Simulation summary

compound	space group	theory	remark	total-energy difference E − E_P$\bar{4}$m2 [meV/atom]
lutetium orthotantalate	#13	vdW-DF-cx	doubtful: it includes the strain energy of another functional's geometry	-140.7
CdZnTe2	I-42d	PBEsol	-	-8.42